## monoclinic TiMo<sub>3</sub>S<sub>2</sub>Te<sub>6</sub> [Pm], Bi atom occupying a Mo lattice site (Bi<sub>Mo</sub>) (next to 2 S and 4 Te), sublattice concentration 1/6
r2SCAN+rVV10 results
remark: doubtful: it includes the strain energy of another functional's geometry
substitution energy: 3.5 eV

## rutile VO<sub>2</sub> [P4<sub>2</sub>/mnm], Rh atom occupying a vanadium lattice site (Rh<sub>V</sub>), sublattice concentration 1/8
DFT (PBEsol) results
substitution energy: 4.3 eV

## (0 0 1)-oriented monoclinic Y<sub>2</sub>OS<sub>2</sub> surface [P2<sub>1</sub>/c], 13.4-Å-thick slab
GAM results
ionization potential (IP): 6.0 eV

## (1 1 0)-oriented orthorhombic Sc<sub>2</sub>Cu<sub>2</sub>Sn surface [Cmmm], 11.9-Å-thick slab
r2SCAN+SOC results
calculated band gap: 0.0 eV

## (0 0 1)-oriented monoclinic ScIrO<sub>4</sub> surface [P2<sub>1</sub>/c], 7.0-Å-thick slab
WC results
conduction band minimum below the vacuum level: 5.8 eV

## cubic MgScPtCu [F-43m], neutral vacancy on the Cu sublattice (V<sub>Cu</sub>), 32-atom supercell
TASK results
DOS near E<sub>F</sub> (about ±0.4 eV): 0.522 states/eV per atom

## rhombohedral LaY<sub>3</sub>O<sub>6</sub> [R3], neutral vacancy on the Y sublattice (V<sub>Y</sub>) (site 3 of 3), 70-atom supercell
TASK results
total magnetization of the cell: 3.001 μ_B
maximum site-projected spin moment: 0.572 μ_B

## CuAg2O [C2/m]
hybrid DFT (HSE06) results
average volume per atom: 14 Å³/atom